Computed values

Crystal, Symmetry, Case, Theory, Remark, D(E) averaged from about 0.4 eV below to about 0.4 eV above EF [states/eV per atom]
Cr8N, P42/mnm, "neutral Cr vacancy (14-fold site), 36-atom cell", PBEsol, "doubtful: the cells may be in different spin or electronic states, so their differences needn't come from the stated change", 0.799
TiCoAl4, Amm2, "neutral Al vacancy (site 2 of 4), 36-atom cell", r2SCAN, -, 0.555